Simulation summary

K4AuCuAsP [Cm]
functional: AM05+U
energy of mixing from K4AuCuAs2 and K4AuCuP2 in the C2/m structure: 0.262 meV/atom